{"compound": "Pb2MoWO8", "space_group": "No. 82", "method": "PET-OMat-S (machine-learned potential)", "v_t (polycrystal) [km s⁻¹]": 1.773, "θ_D from elastic constants [K]": 237.1}
{"compound": "Li4Br3Cl", "space_group": "Pm-3m", "method": "r2SCAN", "v_t (polycrystal) [km s⁻¹]": 2.513, "θ_D from elastic constants [K]": 306.2}
{"compound": "Mg4Zn2CdO7", "space_group": "C2/m", "method": "SevenNet-l3i5 (machine-learned potential)", "v_t (polycrystal) [km s⁻¹]": 3.774, "θ_D from elastic constants [K]": 573.5}
{"compound": "Na3LiAgCl3Br2", "space_group": "Imm2", "method": "PET-MAD-S 1.6 (machine-learned potential)", "v_t (polycrystal) [km s⁻¹]": 2.088, "θ_D from elastic constants [K]": 245.7}
{"compound": "BaSr3Hg2Bi4", "space_group": "No. 8", "method": "MACE-MPA-0 (machine-learned potential)", "v_t (polycrystal) [km s⁻¹]": 1.139, "θ_D from elastic constants [K]": 113.6}
{"compound": "CeZr3O8", "space_group": "No. 221", "method": "PBEsol", "v_t (polycrystal) [km s⁻¹]": 3.897, "θ_D from elastic constants [K]": 577.3}
{"compound": "Ca2MoWO8", "space_group": "No. 82", "method": "PET-OMat-S+D3(BJ) (machine-learned potential)", "v_t (polycrystal) [km s⁻¹]": 2.365, "θ_D from elastic constants [K]": 335.3}
{"compound": "In2TeSe", "space_group": "No. 31", "method": "MACE-MPA-0 (machine-learned potential)", "v_t (polycrystal) [km s⁻¹]": 1.309, "θ_D from elastic constants [K]": 137.0}
{"compound": "NaLiY2Se4", "space_group": "No. 12", "method": "PBEsol", "v_t (polycrystal) [km s⁻¹]": 2.442, "θ_D from elastic constants [K]": 281.1}
{"compound": "RhCoNi3", "space_group": "Imm2", "method": "MACE-MPA-0 (machine-learned potential)", "v_t (polycrystal) [km s⁻¹]": 3.271, "θ_D from elastic constants [K]": 478.2}
{"compound": "CsK3Cl4", "space_group": "No. 229", "method": "PBE", "v_t (polycrystal) [km s⁻¹]": 1.799, "θ_D from elastic constants [K]": 190.2}
{"compound": "Eu4Se3S", "space_group": "No. 221", "method": "MACE-MPA-0 (machine-learned potential)", "v_t (polycrystal) [km s⁻¹]": 2.174, "θ_D from elastic constants [K]": 236.3}
{"compound": "TaNbTe8", "space_group": "No. 89", "method": "PBE", "v_t (polycrystal) [km s⁻¹]": 1.692, "θ_D from elastic constants [K]": 178.9}
{"compound": "KCoNiIn9", "space_group": "P-6m2", "method": "MACE-MPA-0 (machine-learned potential)", "v_t (polycrystal) [km s⁻¹]": 1.638, "θ_D from elastic constants [K]": 187.2}
{"compound": "Na4CuPdF8", "space_group": "No. 2", "method": "PBEsol", "v_t (polycrystal) [km s⁻¹]": 2.053, "θ_D from elastic constants [K]": 292.8}
{"compound": "Ag2Al2Se3S", "space_group": "No. 5", "method": "MACE-MPA-0 (machine-learned potential)", "v_t (polycrystal) [km s⁻¹]": 1.897, "θ_D from elastic constants [K]": 218.9}